DFT results

Within PET-OMAD-S (machine-learned potential), Cd3HgTe4 (P-43m) is found to have a V/N of 34.4 Å³/atom.
Within DFT (PBEsol), HfTiMo2Si8 (Pm) is found to have a V/N of 14.5 Å³/atom.
MoNi2Sn (Fm-3m) was studied in MACE-MPA-0 (machine-learned potential), where its V/N equals 14.2 Å³/atom.
Within PET-OMAD-S+D3(BJ) (machine-learned potential), BiSbSeTe2 (Pm) is found to have a V/N of 29.0 Å³/atom.